First-principles data

PtPd3Si4 [Pm, no. 6] was studied in r2SCAN, where its mean distance from Pt to its 10 nearest neighbours equals 2.666 Å and its mean distance from Pd to its 10 nearest neighbours equals 2.668 Å.